Calculated properties

[DFT (r2SCAN)] Sr3ZnNb2O9 in P-3m1, (01-12) surface: surface energy γ = 1.01 J/m^2
[DFT (r2SCAN)] tetragonal KNb4O5F in P4/mmm, No. 123, (001)-oriented surface: surface energy γ = 0.58 J/m^2
[DFT (r2SCAN)] monoclinic Mg2HgTe3 in Cc, No. 9, (33-1)-oriented surface: surface energy γ = 0.30 J/m^2
[DFT (r2SCAN)] rhombohedral KIrS2 in R-3m, No. 166, (0001)-oriented surface: surface energy γ = 0.60 J/m^2